Calculated properties

bare monoclinic HfO2(-111) substrate, ordered monolayer of the amine C4H11N (R-NH2 → RNH2*, R = butyl), 2.29 molecules per nm², 1 per cell by rev-vdW-DF2 (remark: this kind of calculation missed its lab check) => monolayer thickness (from the uncoated surface's top atom to the molecules', not counting H) 3.0 Å